Relaxed structures from a DFT study of these cases:
- the reaction AlCl3(py)* + pyridine(g) → AlCl3(py)2* (py = pyridine) at a top Al atom (originally bonded to 3 O) on bare α-Al2O3(0001)
- the reaction AlCl3(py)2* + 3 H* (on O) → Al vacancy holding 3 H + AlCl3(py)2(g) (py = pyridine) at a top Al atom (originally bonded to 3 O) on bare α-Al2O3(0001)
- the reaction Al* + 3 HCl(g) + 2 pyridine(g) → Al vacancy holding 3 H + AlCl3(py)2(g) (py = pyridine) at a top Al atom (originally bonded to 3 O) on bare α-Al2O3(0001)
- the etch reaction 1/2 Al2O3(s) + 3 HCl(g) + 2 pyridine(g) → AlCl3(py)2(g) + 1.5 H2O(g) (py = pyridine) of bulk Al2O3 (R-3c)
- a top Al atom (originally bonded to 3 O) carrying 3 Cl and 1 py (the surface has 3 H on its O atoms; py = pyridine) on bare α-Al2O3(0001)
- a top Al atom (originally bonded to 3 O) carrying 3 Cl and 2 py (the surface has 3 H on its O atoms; py = pyridine) on bare α-Al2O3(0001)

They can include metastable forms and reference structures, such as a clean host or a free molecule. Learned potentials proposed many of the starting structures, and made any amorphous part.

A slab (Al56C10Cl3H13N2O84), relaxed in r2SCAN+rVV10 with the first 35 atoms held:
168
Lattice="12.5758 0 0 -6.2879 10.891 0 0 0 27.5" pbc="T T F"
Al 0.001 0 6
Al 8.085 1.556 6
Al 3.594 3.112 6
Al -0.897 4.668 6
Al 7.187 6.224 6
Al 2.696 7.78 6
Al -1.796 9.335 6
O 11.002 0.59 6.137
O 1.299 1.069 6.137
O 3.871 1.453 6.137
O 6.511 2.146 6.137
O 9.383 2.625 6.137
O -0.621 3.009 6.137
O 2.019 3.702 6.137
O 4.892 4.181 6.137
O 7.464 4.565 6.137
O -2.472 5.258 6.137
O 0.401 5.737 6.137
O 2.972 6.121 6.137
O 5.612 6.814 6.137
O -4.091 7.293 6.137
O -1.519 7.677 6.137
O 1.121 8.369 6.137
O 3.994 8.848 6.137
O 6.565 9.233 6.137
O -3.37 9.925 6.137
O -0.498 10.404 6.137
O 2.074 10.789 6.137
Al 5.391 1.038 7.002
Al 0.899 2.594 7.002
Al 8.984 4.149 7.002
Al 4.492 5.705 7.002
Al 0.001 7.261 7.002
Al -4.491 8.817 7.002
Al 3.594 10.373 7.002
Al 2.699 0.523 7.282
Al 10.78 2.079 7.286
Al 6.289 3.629 7.285
Al 1.796 5.184 7.284
Al -2.693 6.736 7.284
Al 5.388 8.298 7.281
Al 0.9 9.857 7.284
O 4.27 0.051 8.287
O 6.795 0.557 8.282
O 9.597 0.927 8.283
O -0.22 1.62 8.282
O 2.294 2.114 8.271
O 5.098 2.485 8.276
O 7.87 3.183 8.277
O 10.379 3.677 8.278
O 0.608 4.05 8.282
O 3.376 4.732 8.276
O 5.887 5.229 8.273
O 8.694 5.619 8.297
O -1.108 6.287 8.28
O 1.405 6.786 8.284
O 4.205 7.161 8.279
O 6.977 7.837 8.283
O -3.081 8.343 8.281
O -0.278 8.709 8.276
O 2.485 9.395 8.286
O 5.012 9.892 8.298
O -4.782 10.262 8.28
Al 0.011 0.021 9.188
Al 8.085 1.568 9.171
Al 3.583 3.107 9.164
Al -0.908 4.667 9.176
Al 7.166 6.212 9.188
Al 2.7 7.776 9.178
Al -1.77 9.329 9.18
Al -4.481 8.809 9.502
Al 5.389 1.04 9.607
Al 0.893 2.603 9.608
Al 8.987 4.159 9.631
Al 4.484 5.702 9.582
Al 0.011 7.254 9.576
Al 3.594 10.371 9.578
O 8.386 0.1 10.497
O 11.183 0.464 10.489
O 1.106 0.971 10.464
O 3.86 1.663 10.458
O 6.703 2.048 10.45
O 9.192 2.52 10.467
O -0.633 3.231 10.459
O 2.2 3.589 10.462
O 4.705 4.08 10.459
O 7.46 4.797 10.464
O -2.277 5.153 10.48
O 0.229 5.65 10.495
O 2.98 6.33 10.476
O 5.777 6.689 10.473
O 8.306 7.261 10.529
O -1.482 7.877 10.483
O 1.286 8.253 10.5
O 3.814 8.761 10.486
O 6.646 9.396 10.538
O -3.244 9.782 10.509
O -0.69 10.296 10.462
Al 10.774 2.089 11.44
Al 6.273 3.63 11.418
Al 2.694 0.548 11.49
Al 1.797 5.157 11.472
Al -2.665 6.718 11.511
Al 5.393 8.275 11.5
Al 0.889 9.889 11.494
Al 3.602 3.089 11.738
Al 0.013 0.046 11.802
Al 8.096 1.592 11.758
Al -0.892 4.663 11.762
Al 7.19 6.171 11.797
Al 2.691 7.781 11.751
Al -1.783 9.341 11.767
Al -4.506 8.809 12.169
O 6.954 0.494 12.619
O 9.614 1.164 12.631
O -0.392 1.58 12.623
O 5.13 2.676 12.599
O 7.701 3.152 12.573
O 10.497 3.578 12.578
O 0.624 4.218 12.627
O 3.201 4.621 12.594
O 6.045 5.085 12.633
O 8.731 5.788 12.626
O -1.271 6.186 12.642
O 1.596 6.659 12.646
O 4.209 7.367 12.617
O 6.799 7.727 12.606
O -2.93 8.231 12.583
O -0.27 8.938 12.643
O 2.293 9.306 12.631
O 5.172 9.793 12.621
O -4.747 10.468 12.598
O -2.176 10.881 12.583
O 2.484 2.015 12.654
H 8.933 4.841 12.678
Al 0.018 7.272 12.658
Al 3.592 10.386 12.671
Al 4.483 5.707 12.786
Al 5.384 1.038 13.034
Al 0.922 2.588 13.067
H 7.369 3.193 13.47
H 10.576 3.285 13.486
H -2.906 10.14 14.444
H -3.615 7.816 14.803
H 2.996 6.923 14.908
H 2.1 4.652 15.059
C 3.647 6.124 15.238
C 3.13 4.834 15.323
H 5.438 7.313 15.325
C -3.524 9.885 15.295
Cl 5.161 0.983 15.355
Cl 1.016 2.506 15.414
C 4.996 6.336 15.486
C -3.941 8.578 15.503
N 3.873 3.781 15.693
C 5.764 5.246 15.885
Al 3.147 1.881 16.041
C 5.17 4.01 16
H 6.825 5.335 16.072
N -3.87 10.886 16.126
H 5.739 3.156 16.332
C -4.754 8.303 16.588
H 7.511 7.289 16.802
C -4.715 10.618 17.142
C -5.174 9.347 17.404
H 1.296 0.564 17.769
Cl 3.358 2.159 18.164
H 6.744 9.182 18.246
